## lanthanum palladium platinum boride LaPdPt₃B [No. 191]
r²SCAN results
number of 5d electrons per lanthanum atom in filled states: 2.0
occupied La 5d band centre relative to EF: -3.45 eV
number of 4f electrons per lanthanum atom in filled states: 0.2
occupied La 4f band centre relative to EF: -2.66 eV
number of 4d electrons per palladium atom in filled states: 9.3
occupied Pd 4d band centre relative to EF: -2.61 eV

## lithium chromium uranium sulfide Li₄CrU₃S₈ [No. 12]
r²SCAN results
number of 3d electrons per chromium atom in filled states: 4.7
occupied Cr 3d band centre relative to EF: -2.27 eV
number of 6d electrons per uranium atom in filled states: 2.3
number of 5f electrons per uranium atom in filled states: 3.0
occupied U 5f band centre relative to EF: -0.96 eV
number of 3p electrons per sulfur atom in filled states: 4.7

## N₂OZr₂ [No. 1]
r²SCAN results
number of 4d electrons per zirconium atom in filled states: 1.9
centroid of the occupied Zr 4d PDOS (E_VBM = 0): -3.19 eV
number of 2p electrons per oxygen atom in filled states: 4.9
centroid of the occupied O 2p PDOS (E_VBM = 0): -3.99 eV
number of 2p electrons per nitrogen atom in filled states: 4.2
centroid of the occupied N 2p PDOS (E_VBM = 0): -2.09 eV

## Y4Ga3 [R-3]
r²SCAN results
number of 4d electrons per yttrium atom in filled states: 2.0
occupied Y 4d band centre relative to EF: -1.75 eV
number of 4s electrons per gallium atom in filled states: 1.2
occupied Ga 4s band centre relative to EF: -6.17 eV
number of 4p electrons per gallium atom in filled states: 2.3
occupied Ga 4p band centre relative to EF: -1.67 eV

## niobium molybdenum antimonide Nb₄MoSb₄ [No. 87]
r²SCAN results
number of 4d electrons per niobium atom in filled states: 4.4
occupied Nb 4d band centre relative to EF: -2.32 eV
number of 4d electrons per molybdenum atom in filled states: 5.2
occupied Mo 4d band centre relative to EF: -2.40 eV
number of 5s electrons per antimony atom in filled states: 1.5
occupied Sb 5s band centre relative to EF: -9.77 eV

## BaU2Te5 [I4/mcm]
r2SCAN+rVV10 results
number of 5p electrons per barium atom in filled states: 6.0
centroid of the occupied Ba 5p PDOS (E_VBM = 0): -13.61 eV
number of 6d electrons per uranium atom in filled states: 2.5
number of 5f electrons per uranium atom in filled states: 2.9
centroid of the occupied U 5f PDOS (E_VBM = 0): -0.97 eV
number of 5s electrons per tellurium atom in filled states: 1.7

## barium silver tin sulfide BaAgSn₂S₄ [No. 63]
r2SCAN+rVV10 results
number of 4d electrons per silver atom in filled states: 9.7
occupied Ag 4d band centre relative to EF: -4.23 eV
number of 5p electrons per barium atom in filled states: 6.0
occupied Ba 5p band centre relative to EF: -13.12 eV
number of 5s electrons per tin atom in filled states: 1.7
occupied Sn 5s band centre relative to EF: -5.89 eV

## Ba6PoSe5 [C2/m]
r2SCAN+rVV10 results
number of 5p electrons per barium atom in filled states: 6.0
centroid of the occupied Ba 5p PDOS (E_VBM = 0): -12.25 eV
number of 6p electrons per polonium atom in filled states: 5.4
centroid of the occupied Po 6p PDOS (E_VBM = 0): -0.61 eV
number of 4p electrons per selenium atom in filled states: 5.5
centroid of the occupied Se 4p PDOS (E_VBM = 0): -1.09 eV

## BaCuFeO₅Y [No. 99]
r2SCAN+U results
number of 5p electrons per barium atom in filled states: 5.9
centroid of the occupied Ba 5p PDOS (E_VBM = 0): -11.76 eV
number of 4d electrons per yttrium atom in filled states: 1.2
centroid of the occupied Y 4d PDOS (E_VBM = 0): -3.85 eV
number of 3d electrons per copper atom in filled states: 9.2
centroid of the occupied Cu 3d PDOS (E_VBM = 0): -2.66 eV

## ScZrRhAu [P4mm]
r²SCAN results
number of 5d electrons per gold atom in filled states: 9.6
occupied Au 5d band centre relative to EF: -5.24 eV

## GeIrMgO₆ [No. 163]
r²SCAN results
number of 2p electrons per oxygen atom in filled states: 4.9
centroid of the occupied O 2p PDOS (E_VBM = 0): -3.38 eV

## Y2CoRuZn [Imm2]
r²SCAN results
number of 4d electrons per yttrium atom in filled states: 2.2
occupied Y 4d band centre relative to EF: -2.15 eV
number of 3d electrons per cobalt atom in filled states: 7.8
occupied Co 3d band centre relative to EF: -2.14 eV
number of 4d electrons per ruthenium atom in filled states: 7.6
occupied Ru 4d band centre relative to EF: -2.07 eV

## intermetallic La₆CuAg₅ [No. 65]
r²SCAN results
number of 4d electrons per silver atom in filled states: 9.7
occupied Ag 4d band centre relative to EF: -5.09 eV

## sodium lead cerium sulfide NaPb₂CeS₄ [No. 10]
r2SCAN+rVV10 results
number of 3p electrons per sulfur atom in filled states: 4.7
centroid of the occupied S 3p PDOS (E_VBM = 0): -3.07 eV

## barium actinium technetium nitride BaAcTcN₄ [No. 11]
r²SCAN results
number of 5p electrons per barium atom in filled states: 5.9
centroid of the occupied Ba 5p PDOS (E_VBM = 0): -11.74 eV
number of 6d electrons per actinium atom in filled states: 1.4
centroid of the occupied Ac 6d PDOS (E_VBM = 0): -2.15 eV
number of 5f electrons per actinium atom in filled states: 0.4
centroid of the occupied Ac 5f PDOS (E_VBM = 0): -1.61 eV

## C₁₀H₁₇N₇O₂ [No. 2]
r2SCAN+rVV10 results
number of 2p electrons per carbon atom in filled states: 2.7
centroid of the occupied C 2p PDOS (E_VBM = 0): -6.10 eV
number of 1s electrons per hydrogen atom in filled states: 0.7
centroid of the occupied H 1s PDOS (E_VBM = 0): -5.99 eV
number of 2p electrons per oxygen atom in filled states: 4.4
centroid of the occupied O 2p PDOS (E_VBM = 0): -3.91 eV

## intermetallic Zr₂Ir₄Zn₃ [No. 12]
r²SCAN results
number of 4d electrons per zirconium atom in filled states: 3.2
occupied Zr 4d band centre relative to EF: -3.01 eV
number of 5d electrons per iridium atom in filled states: 8.2
occupied Ir 5d band centre relative to EF: -2.78 eV
number of 3d electrons per zinc atom in filled states: 9.9
occupied Zn 3d band centre relative to EF: -7.38 eV

## HgO₆TeZn₂ [No. 15]
r²SCAN results
number of 5p electrons per tellurium atom in filled states: 1.2
centroid of the occupied Te 5p PDOS (E_VBM = 0): -5.67 eV
number of 2p electrons per oxygen atom in filled states: 5.2
centroid of the occupied O 2p PDOS (E_VBM = 0): -2.94 eV

## Ni₂O₂₄P₆Ti₃V [No. 1]
r2SCAN+U results
number of 3d electrons per nickel atom in filled states: 8.2
centroid of the occupied Ni 3d PDOS (E_VBM = 0): -5.47 eV
number of 3d electrons per titanium atom in filled states: 2.0
centroid of the occupied Ti 3d PDOS (E_VBM = 0): -5.75 eV
number of 3d electrons per vanadium atom in filled states: 3.0
centroid of the occupied V 3d PDOS (E_VBM = 0): -3.22 eV

## yttrium sulfide Y₂S [No. 129]
r2SCAN+rVV10 results
number of 4d electrons per yttrium atom in filled states: 2.1
occupied Y 4d band centre relative to EF: -2.13 eV
number of 3p electrons per sulfur atom in filled states: 4.6
occupied S 3p band centre relative to EF: -5.30 eV

## B2 europium selenide
r2SCAN+rVV10 results
number of 5d electrons per europium atom in filled states: 1.4
number of 4f electrons per europium atom in filled states: 6.9
occupied Eu 4f band centre relative to EF: -0.38 eV
number of 4p electrons per selenium atom in filled states: 4.6
occupied Se 4p band centre relative to EF: -3.44 eV

## francium thallium rhodium fluoride Fr₂TlRhF₆ [No. 225]
r²SCAN results
number of 6s electrons per thallium atom in filled states: 1.8
centroid of the occupied Tl 6s PDOS (E_VBM = 0): -3.23 eV
number of 6p electrons per thallium atom in filled states: 0.5
centroid of the occupied Tl 6p PDOS (E_VBM = 0): -5.48 eV
number of 4d electrons per rhodium atom in filled states: 7.1
centroid of the occupied Rh 4d PDOS (E_VBM = 0): -1.63 eV

## intermetallic Ba₃Ag₂In₉ [No. 71]
r²SCAN results
number of 5p electrons per indium atom in filled states: 2.4
occupied In 5p band centre relative to EF: -2.50 eV

## praseodymium rhodium phosphide PrRh₂P₂ [No. 129]
r²SCAN results
number of 5d electrons per praseodymium atom in filled states: 2.3
occupied Pr 5d band centre relative to EF: -2.95 eV
number of 4d electrons per rhodium atom in filled states: 8.3
occupied Rh 4d band centre relative to EF: -3.35 eV
number of 3p electrons per phosphorus atom in filled states: 3.5
occupied P 3p band centre relative to EF: -4.57 eV

## intermetallic CaLaCu₂Ga₂ [No. 164]
r²SCAN results
number of 4s electrons per gallium atom in filled states: 1.4
occupied Ga 4s band centre relative to EF: -6.19 eV
number of 4p electrons per gallium atom in filled states: 2.7
occupied Ga 4p band centre relative to EF: -1.77 eV

## intermetallic Ba₂RhIn₂ [No. 12]
r²SCAN results
number of 5p electrons per barium atom in filled states: 5.9
occupied Ba 5p band centre relative to EF: -13.93 eV
number of 4d electrons per rhodium atom in filled states: 8.7
occupied Rh 4d band centre relative to EF: -1.81 eV
number of 5s electrons per indium atom in filled states: 1.5
occupied In 5s band centre relative to EF: -5.27 eV

## (NH₄)₂AlB₅O₁₀·4H₂O [No. 20]
r²SCAN results
number of 2p electrons per boron atom in filled states: 1.1
centroid of the occupied B 2p PDOS (E_VBM = 0): -4.47 eV
number of 2p electrons per oxygen atom in filled states: 5.0
centroid of the occupied O 2p PDOS (E_VBM = 0): -2.73 eV

## Ni(H3PO4)2(H2PO4)2 [P-1]
r2SCAN+U+rVV10 results
number of 2p electrons per oxygen atom in filled states: 5.0
centroid of the occupied O 2p PDOS (E_VBM = 0): -3.33 eV

## Ag₆ClFSe₂ [No. 146]
r²SCAN results
number of 4d electrons per silver atom in filled states: 9.8
centroid of the occupied Ag 4d PDOS (E_VBM = 0): -3.25 eV
number of 4p electrons per selenium atom in filled states: 4.8
centroid of the occupied Se 4p PDOS (E_VBM = 0): -2.55 eV
number of 3p electrons per chlorine atom in filled states: 5.6
centroid of the occupied Cl 3p PDOS (E_VBM = 0): -2.88 eV

## Y2VB6 [P6/mmm]
r²SCAN results
number of 4d electrons per yttrium atom in filled states: 2.1
occupied Y 4d band centre relative to EF: -3.60 eV
number of 3d electrons per vanadium atom in filled states: 3.7
occupied V 3d band centre relative to EF: -1.90 eV
number of 2p electrons per boron atom in filled states: 2.5
occupied B 2p band centre relative to EF: -3.90 eV

## yttrium magnesium phosphide YMg₃P₃ [No. 194]
r²SCAN results
number of 4d electrons per yttrium atom in filled states: 1.9
number of 3p electrons per phosphorus atom in filled states: 4.8
centroid of the occupied P 3p PDOS (E_VBM = 0): -1.94 eV

## Rh5Zn [P4/mmm]
r²SCAN results
number of 4d electrons per rhodium atom in filled states: 8.2
occupied Rh 4d band centre relative to EF: -2.95 eV
number of 3d electrons per zinc atom in filled states: 10
occupied Zn 3d band centre relative to EF: -7.19 eV